Na$_3$Be$_3$GeAs$_2$ (P$\bar{6}$2m) by DFT-r2SCAN → magnetization M 0.00 μB per atom
LaNb$_3$O$_8$ (Pmma) by DFT-r2SCAN → magnetization M 0.00 μB per atom
Be2Al2CSe2S (Pmm2) by DFT-r2SCAN → magnetization M 0.00 μB per atom
MnAl6 (Cmcm) by DFT-r2SCAN → magnetization M 0.00 μB per atom